First-principles data

## WTbBa$_2$O$_6$ (space group No. 225)
hybrid DFT (HSE06) results
remark: 4f levels left out
calculated direct gap E$_g$^dir: 1.03 eV

## In$_3$CuSb$_2$Te$_2$ (space group No. 115)
HSEsol results
calculated direct gap E$_g$^dir: 0.56 eV
calculated band-gap energy (incl. SOC): 0.32 eV
ρ: 5.94 g/cc
energy relative to competing phases: 10 meV atom⁻¹